formula	space group	expt.	method	result
wurtz-stannite Cu2CdSiS4	-	band gap 2.45 eV (orthorhombic)	HSE03	theoretical widest gap near the Fermi level 2.129 eV; theoretical gap between filled and empty levels 2.129 eV
Ta2Ni5	Ibam	-	DFT-PBEsol	volume 12 Å³/atom